Computed values

Q: What does r2SCAN + Boltzmann transport with a constant mean free path give for monoclinic cobalt monogermanide (space group C2/m) (structure optimized with r2SCAN, axes chosen so that a > c > b) (remark: not checked against measurements)?
A: The transverse orbital magnetoresistance Δρ/ρ at Bλ = 100 T nm (averaged over three axes) is 0.69 %, the transverse orbital magnetoresistance Δρ/ρ at Bλ = 1000 T nm (averaged over three axes) is 20 %, the orbital magnetoresistance with field parallel to current (average of three axes, B times mean free path = 100 T nm) is 0.39 % and the orbital magnetoresistance with field parallel to current (average of three axes, B times mean free path = 1000 T nm) is 12 %.

Q: What does PBEsol + Boltzmann transport with a constant mean free path give for Ni4YSi (space group Cmmm) (r2SCAN cell and atomic positions, with b > a > c) (remark: not checked against measurements)?
A: The transverse orbital magnetoresistance Δρ/ρ at Bλ = 100 T nm (averaged over three axes) is 1.6 %, the transverse orbital magnetoresistance Δρ/ρ at Bλ = 1000 T nm (averaged over three axes) is 44 %, the orbital magnetoresistance with field parallel to current (average of three axes, B times mean free path = 100 T nm) is 0.93 % and the orbital magnetoresistance with field parallel to current (average of three axes, B times mean free path = 1000 T nm) is 23 %.

Q: What does HSE06 + Boltzmann transport with a constant mean free path give for CaZnGe (space group P63/mmc) (r2SCAN structure) (remark: not checked against measurements; its Fermi surface is small, so slight doping could change this greatly)?
A: The transverse orbital magnetoresistance Δρ/ρ at Bλ = 100 T nm (averaged over three axes) is 3.9 %, the transverse orbital magnetoresistance Δρ/ρ at Bλ = 1000 T nm (averaged over three axes) is 220 %, the orbital magnetoresistance with field parallel to current (average of three axes, B times mean free path = 100 T nm) is 0.27 % and the orbital magnetoresistance with field parallel to current (average of three axes, B times mean free path = 1000 T nm) is 3.5 %.

Task: estimate the r2SCAN+SOC + Boltzmann transport with a constant mean free path result for Nb5Ge3 (space group P63/mcm) (r2SCAN structure) (remark: not checked against measurements).
Answer: transverse orbital magnetoresistance Δρ/ρ at Bλ = 100 T nm (averaged over three axes) 4.1 %, transverse orbital magnetoresistance Δρ/ρ at Bλ = 1000 T nm (averaged over three axes) 89 %, orbital magnetoresistance with field parallel to current (average of three axes, B times mean free path = 100 T nm) 1.9 % and orbital magnetoresistance with field parallel to current (average of three axes, B times mean free path = 1000 T nm) 36 %

Task: estimate the PBEsol + Boltzmann transport with a constant mean free path result for AgScGe (space group P-62m) (r2SCAN-optimized geometry) (remark: not checked against measurements).
Answer: transverse orbital magnetoresistance Δρ/ρ at Bλ = 100 T nm (averaged over three axes) 3.1 %, transverse orbital magnetoresistance Δρ/ρ at Bλ = 1000 T nm (averaged over three axes) 94 %, orbital magnetoresistance with field parallel to current (average of three axes, B times mean free path = 100 T nm) 1.1 % and orbital magnetoresistance with field parallel to current (average of three axes, B times mean free path = 1000 T nm) 18 %

Q: What does LAK + Boltzmann transport with a constant mean free path give for bcc caesium (r2SCAN-optimized geometry) (remark: not checked against measurements)?
A: The transverse orbital magnetoresistance Δρ/ρ at Bλ = 100 T nm (averaged over three axes) is 0.012 %, the transverse orbital magnetoresistance Δρ/ρ at Bλ = 1000 T nm (averaged over three axes) is 0.41 %, the orbital magnetoresistance with field parallel to current (average of three axes, B times mean free path = 100 T nm) is 0.008 % and the orbital magnetoresistance with field parallel to current (average of three axes, B times mean free path = 1000 T nm) is 0.27 %.

Task: estimate the r2SCAN + Boltzmann transport with a constant mean free path result for InPtSr (space group Pnma) (r2SCAN-relaxed structure, b < a < c) (remark: not checked against measurements).
Answer: transverse orbital magnetoresistance Δρ/ρ at Bλ = 100 T nm (averaged over three axes) 2.7 %, transverse orbital magnetoresistance Δρ/ρ at Bλ = 1000 T nm (averaged over three axes) 63 %, orbital magnetoresistance with field parallel to current (average of three axes, B times mean free path = 100 T nm) 1.4 % and orbital magnetoresistance with field parallel to current (average of three axes, B times mean free path = 1000 T nm) 24 %

Q: What does HSE06 + Boltzmann transport with a constant mean free path give for rock-salt yttrium monoselenide (r2SCAN-optimized geometry) (remark: not checked against measurements; the lattice has imaginary phonons at 295 K in one or more functionals)?
A: The transverse orbital magnetoresistance Δρ/ρ at Bλ = 100 T nm (averaged over three axes) is 0.65 %, the transverse orbital magnetoresistance Δρ/ρ at Bλ = 1000 T nm (averaged over three axes) is 12 %, the orbital magnetoresistance with field parallel to current (average of three axes, B times mean free path = 100 T nm) is 0.30 % and the orbital magnetoresistance with field parallel to current (average of three axes, B times mean free path = 1000 T nm) is 2.4 %.

Task: estimate the r2SCAN+SOC + Boltzmann transport with a constant mean free path result for Al3Ni2La5 (space group Cmcm) (structure optimized with r2SCAN, axes chosen so that a > c > b) (remark: not checked against measurements).
Answer: transverse orbital magnetoresistance Δρ/ρ at Bλ = 100 T nm (averaged over three axes) 4.1 %, transverse orbital magnetoresistance Δρ/ρ at Bλ = 1000 T nm (averaged over three axes) 81 %, orbital magnetoresistance with field parallel to current (average of three axes, B times mean free path = 100 T nm) 1.8 % and orbital magnetoresistance with field parallel to current (average of three axes, B times mean free path = 1000 T nm) 31 %

Q: What does LAK + Boltzmann transport with a constant mean free path give for 3R-Ta2CS2 (space group R-3m) (r2SCAN structure) (remark: not checked against measurements; without dispersion, so weakly bound layers or chains may lie too far apart)?
A: The transverse orbital magnetoresistance Δρ/ρ at Bλ = 100 T nm (averaged over three axes) is 1.5 %, the transverse orbital magnetoresistance Δρ/ρ at Bλ = 1000 T nm (averaged over three axes) is 52 %, the orbital magnetoresistance with field parallel to current (average of three axes, B times mean free path = 100 T nm) is 0.94 % and the orbital magnetoresistance with field parallel to current (average of three axes, B times mean free path = 1000 T nm) is 26 %.

Q: What does LAK + Boltzmann transport with a constant mean free path give for In2Ca (space group P6_3/mmc) (r2SCAN-optimized geometry) (remark: not checked against measurements)?
A: The transverse orbital magnetoresistance Δρ/ρ at Bλ = 100 T nm (averaged over three axes) is 1.6 %, the transverse orbital magnetoresistance Δρ/ρ at Bλ = 1000 T nm (averaged over three axes) is 95 %, the orbital magnetoresistance with field parallel to current (average of three axes, B times mean free path = 100 T nm) is 0.23 % and the orbital magnetoresistance with field parallel to current (average of three axes, B times mean free path = 1000 T nm) is 4.7 %.

Task: estimate the r2SCAN + Boltzmann transport with a constant mean free path result for YRe4Si2 (space group P42/mnm) (r2SCAN structure) (remark: not checked against measurements).
Answer: transverse orbital magnetoresistance Δρ/ρ at Bλ = 100 T nm (averaged over three axes) 1.3 %, transverse orbital magnetoresistance Δρ/ρ at Bλ = 1000 T nm (averaged over three axes) 43 %, orbital magnetoresistance with field parallel to current (average of three axes, B times mean free path = 100 T nm) 0.67 % and orbital magnetoresistance with field parallel to current (average of three axes, B times mean free path = 1000 T nm) 18 %

Q: What does r2SCAN + Boltzmann transport with a constant mean free path give for Hg4Ni (space group Im-3m) (r2SCAN-optimized geometry) (remark: not checked against measurements)?
A: The transverse orbital magnetoresistance Δρ/ρ at Bλ = 100 T nm (averaged over three axes) is 2.1 %, the transverse orbital magnetoresistance Δρ/ρ at Bλ = 1000 T nm (averaged over three axes) is 89 %, the orbital magnetoresistance with field parallel to current (average of three axes, B times mean free path = 100 T nm) is 1.2 % and the orbital magnetoresistance with field parallel to current (average of three axes, B times mean free path = 1000 T nm) is 20 %.

Task: estimate the r2SCAN + Boltzmann transport with a constant mean free path result for NbIr (space group Pmma) (r2SCAN structure, axes b < c < a) (remark: not checked against measurements).
Answer: transverse orbital magnetoresistance Δρ/ρ at Bλ = 100 T nm (averaged over three axes) 2.4 %, transverse orbital magnetoresistance Δρ/ρ at Bλ = 1000 T nm (averaged over three axes) 43 %, orbital magnetoresistance with field parallel to current (average of three axes, B times mean free path = 100 T nm) 0.62 % and orbital magnetoresistance with field parallel to current (average of three axes, B times mean free path = 1000 T nm) 9.6 %

Q: What does r2SCAN+SOC + Boltzmann transport with a constant mean free path give for Ni2ZrAl (space group Fm-3m) (r2SCAN structure) (remark: not checked against measurements; the lattice has imaginary phonons at 295 K in one or more functionals)?
A: The transverse orbital magnetoresistance Δρ/ρ at Bλ = 100 T nm (averaged over three axes) is 1.2 %, the transverse orbital magnetoresistance Δρ/ρ at Bλ = 1000 T nm (averaged over three axes) is 40 %, the orbital magnetoresistance with field parallel to current (average of three axes, B times mean free path = 100 T nm) is 0.69 % and the orbital magnetoresistance with field parallel to current (average of three axes, B times mean free path = 1000 T nm) is 12 %.

Q: What does HSE06 + Boltzmann transport with a constant mean free path give for SnTaS2 (space group P63/mmc) (r2SCAN structure) (remark: not checked against measurements)?
A: The transverse orbital magnetoresistance Δρ/ρ at Bλ = 100 T nm (averaged over three axes) is 1.7 %, the transverse orbital magnetoresistance Δρ/ρ at Bλ = 1000 T nm (averaged over three axes) is 22 %, the orbital magnetoresistance with field parallel to current (average of three axes, B times mean free path = 100 T nm) is 0.71 % and the orbital magnetoresistance with field parallel to current (average of three axes, B times mean free path = 1000 T nm) is 4.5 %.

Task: estimate the HSE06 + Boltzmann transport with a constant mean free path result for SnNiSc (space group P-62m) (r2SCAN-optimized geometry) (remark: not checked against measurements).
Answer: transverse orbital magnetoresistance Δρ/ρ at Bλ = 100 T nm (averaged over three axes) 1.1 %, transverse orbital magnetoresistance Δρ/ρ at Bλ = 1000 T nm (averaged over three axes) 47 %, orbital magnetoresistance with field parallel to current (average of three axes, B times mean free path = 100 T nm) 0.58 % and orbital magnetoresistance with field parallel to current (average of three axes, B times mean free path = 1000 T nm) 24 %

Task: estimate the HSE06 + Boltzmann transport with a constant mean free path result for ThSi2-type yttrium disilicide (space group I4_1/amd) (r2SCAN-optimized geometry) (remark: not checked against measurements).
Answer: transverse orbital magnetoresistance Δρ/ρ at Bλ = 100 T nm (averaged over three axes) 2.2 %, transverse orbital magnetoresistance Δρ/ρ at Bλ = 1000 T nm (averaged over three axes) 65 %, orbital magnetoresistance with field parallel to current (average of three axes, B times mean free path = 100 T nm) 1.5 % and orbital magnetoresistance with field parallel to current (average of three axes, B times mean free path = 1000 T nm) 28 %

Q: What does r2SCAN+SOC + Boltzmann transport with a constant mean free path give for WCoB (space group Pnma) (r2SCAN structure, axes b < a < c) (remark: not checked against measurements)?
A: The transverse orbital magnetoresistance Δρ/ρ at Bλ = 100 T nm (averaged over three axes) is 2.0 %, the transverse orbital magnetoresistance Δρ/ρ at Bλ = 1000 T nm (averaged over three axes) is 57 %, the orbital magnetoresistance with field parallel to current (average of three axes, B times mean free path = 100 T nm) is 0.38 % and the orbital magnetoresistance with field parallel to current (average of three axes, B times mean free path = 1000 T nm) is 8.5 %.

Q: What does PBEsol + Boltzmann transport with a constant mean free path give for Cu4Zr3Si4 (space group Immm) (r2SCAN-optimized geometry with lattice parameters a < b < c) (remark: not checked against measurements)?
A: The transverse orbital magnetoresistance Δρ/ρ at Bλ = 100 T nm (averaged over three axes) is 1.6 %, the transverse orbital magnetoresistance Δρ/ρ at Bλ = 1000 T nm (averaged over three axes) is 46 %, the orbital magnetoresistance with field parallel to current (average of three axes, B times mean free path = 100 T nm) is 0.87 % and the orbital magnetoresistance with field parallel to current (average of three axes, B times mean free path = 1000 T nm) is 18 %.

Task: estimate the r2SCAN+SOC + Boltzmann transport with a constant mean free path result for Sn4Li5Na2 (space group R-3m) (r2SCAN-optimized geometry) (remark: not checked against measurements).
Answer: transverse orbital magnetoresistance Δρ/ρ at Bλ = 100 T nm (averaged over three axes) 2.7 %, transverse orbital magnetoresistance Δρ/ρ at Bλ = 1000 T nm (averaged over three axes) 120 %, orbital magnetoresistance with field parallel to current (average of three axes, B times mean free path = 100 T nm) 0.88 % and orbital magnetoresistance with field parallel to current (average of three axes, B times mean free path = 1000 T nm) 32 %

Task: estimate the PBEsol + Boltzmann transport with a constant mean free path result for PtScGe (space group Pnma) (r2SCAN-relaxed structure, b < a < c) (remark: not checked against measurements).
Answer: transverse orbital magnetoresistance Δρ/ρ at Bλ = 100 T nm (averaged over three axes) 2.3 %, transverse orbital magnetoresistance Δρ/ρ at Bλ = 1000 T nm (averaged over three axes) 47 %, orbital magnetoresistance with field parallel to current (average of three axes, B times mean free path = 100 T nm) 1.4 % and orbital magnetoresistance with field parallel to current (average of three axes, B times mean free path = 1000 T nm) 25 %

Q: What does r2SCAN+SOC + Boltzmann transport with a constant mean free path give for Ni2SbTe2 (space group P63/mmc) (r2SCAN structure) (remark: not checked against measurements; without dispersion, so weakly bound layers or chains may lie too far apart)?
A: The transverse orbital magnetoresistance Δρ/ρ at Bλ = 100 T nm (averaged over three axes) is 1.9 %, the transverse orbital magnetoresistance Δρ/ρ at Bλ = 1000 T nm (averaged over three axes) is 70 %, the orbital magnetoresistance with field parallel to current (average of three axes, B times mean free path = 100 T nm) is 0.32 % and the orbital magnetoresistance with field parallel to current (average of three axes, B times mean free path = 1000 T nm) is 4.0 %.

Q: What does r2SCAN+SOC + Boltzmann transport with a constant mean free path give for YPd2Ge (space group Pnma) (r2SCAN structure, axes c < b < a) (remark: not checked against measurements)?
A: The transverse orbital magnetoresistance Δρ/ρ at Bλ = 100 T nm (averaged over three axes) is 3.7 %, the transverse orbital magnetoresistance Δρ/ρ at Bλ = 1000 T nm (averaged over three axes) is 79 %, the orbital magnetoresistance with field parallel to current (average of three axes, B times mean free path = 100 T nm) is 0.83 % and the orbital magnetoresistance with field parallel to current (average of three axes, B times mean free path = 1000 T nm) is 12 %.